Simulation summary

r²SCAN run on orthorhombic barium germanate finished: shear modulus of elasticity = 26 GPa, modulus of elasticity in tension = 68 GPa
r²SCAN run on HfTi3N2 (Amm2) finished: shear modulus of elasticity = 112 GPa, modulus of elasticity in tension = 285 GPa
r2SCAN+rVV10 run on TlPbCuAs2S5 (P-1) finished: shear modulus of elasticity = 14 GPa, modulus of elasticity in tension = 36 GPa
GGA-PBEsol run on BiSc4Se3 (Pmmm) finished: shear modulus of elasticity = 42 GPa, modulus of elasticity in tension = 107 GPa
r²SCAN run on YFeAl (Imma) finished: shear modulus of elasticity = 54 GPa, modulus of elasticity in tension = 134 GPa
r2SCAN+rVV10 run on Ba4MgSi2N6 (Fddd) finished: shear modulus of elasticity = 32 GPa, modulus of elasticity in tension = 86 GPa
r²SCAN run on CaCu6Si2 (P4/mmm) finished: shear modulus of elasticity = 55 GPa, modulus of elasticity in tension = 142 GPa
r²SCAN run on xenotime-type scandium arsenate finished: shear modulus of elasticity = 77 GPa, modulus of elasticity in tension = 199 GPa
r²SCAN run on TaPd6In (P4/mmm) finished: shear modulus of elasticity = 82 GPa, modulus of elasticity in tension = 216 GPa
r²SCAN run on Hf3ZrO (R-3) finished: shear modulus of elasticity = 75 GPa, modulus of elasticity in tension = 190 GPa
r²SCAN run on Ti2Ta2NbC5 (R3m) finished: shear modulus of elasticity = 215 GPa, modulus of elasticity in tension = 521 GPa
r²SCAN run on SrSiTeO6 (P312) finished: shear modulus of elasticity = 63 GPa, modulus of elasticity in tension = 162 GPa
r²SCAN run on CsSbF6 (cesium hexafluoroantimonate) (R-3) finished: shear modulus of elasticity = 7 GPa, modulus of elasticity in tension = 18 GPa
r²SCAN run on ScAgGa (P-6m2) finished: shear modulus of elasticity = 50 GPa, modulus of elasticity in tension = 127 GPa
r2SCAN+rVV10 run on KSn3As3 (Pnma) finished: shear modulus of elasticity = 17 GPa, modulus of elasticity in tension = 41 GPa
r²SCAN run on Lu2CoGa3 (P-3m1) finished: shear modulus of elasticity = 63 GPa, modulus of elasticity in tension = 155 GPa
r2SCAN+rVV10 run on ZnInPSe (R3m) finished: shear modulus of elasticity = 30 GPa, modulus of elasticity in tension = 79 GPa
r²SCAN run on LaBN2 (R-3c) finished: shear modulus of elasticity = 55 GPa, modulus of elasticity in tension = 147 GPa
r²SCAN run on layered perovskite K2SrTa2O7 finished: shear modulus of elasticity = 61 GPa, modulus of elasticity in tension = 155 GPa
r²SCAN run on Fe2Pt (I4/mmm) finished: shear modulus of elasticity = 38 GPa, modulus of elasticity in tension = 107 GPa
r²SCAN run on Rh3Cu2Sb (P-3m1) finished: shear modulus of elasticity = 61 GPa, modulus of elasticity in tension = 165 GPa
r²SCAN run on MgHg (Pm-3m) finished: shear modulus of elasticity = 15 GPa, modulus of elasticity in tension = 42 GPa
r²SCAN run on IrZn3 (Pm-3m) finished: shear modulus of elasticity = 60 GPa, modulus of elasticity in tension = 160 GPa
r2SCAN+rVV10 run on BiScO4 (I4_1md) finished: shear modulus of elasticity = 75 GPa, modulus of elasticity in tension = 196 GPa
r²SCAN run on ScPtCu2 (Pmmn) finished: shear modulus of elasticity = 44 GPa, modulus of elasticity in tension = 119 GPa
r2SCAN+U run on BiMn16Si15O48 (P1) finished: shear modulus of elasticity = 45 GPa, modulus of elasticity in tension = 116 GPa
r2SCAN+rVV10 run on K6MgO4 (P63mc) finished: shear modulus of elasticity = 21 GPa, modulus of elasticity in tension = 54 GPa
r2SCAN+U+rVV10 run on Magnéli phase V6O11 finished: shear modulus of elasticity = 98 GPa, modulus of elasticity in tension = 254 GPa
r2SCAN+U run on Ba7La16Cu4Pt4SnO40 (P1) finished: shear modulus of elasticity = 50 GPa, modulus of elasticity in tension = 132 GPa
r²SCAN run on ScNiZn (Pnma) finished: shear modulus of elasticity = 34 GPa, modulus of elasticity in tension = 92 GPa
r²SCAN run on La2In3Sn3 (P4mm) finished: shear modulus of elasticity = 21 GPa, modulus of elasticity in tension = 56 GPa
r²SCAN run on Gd(OH)2Cl (P2_1/m) finished: shear modulus of elasticity = 27 GPa, modulus of elasticity in tension = 69 GPa